DFT results

* BN in F-43m, recoiling B atom, bonded to 4 N, 184-atom cell at 0 K, kicked about 3° off [111], 3° from pointing at a bonded neighbour, on a line that passes 0.1 Å from the N atom 1.6 Å ahead, one trajectory after a recoil of 39.1 eV: r2SCAN molecular dynamics distance of the struck atom from its site (at 2.13 fs) 0.54 Å, distance of the struck atom from its site (at 3 fs) 0.72 Å, distance of the struck atom from its site (at 4.51 fs) 0.84 Å, distance of the struck atom from its site (at 6.9 fs) 0.75 Å, distance of the struck atom from its site (at 10.52 fs) 0.52 Å, distance of the struck atom from its site (at 15.48 fs) 0.29 Å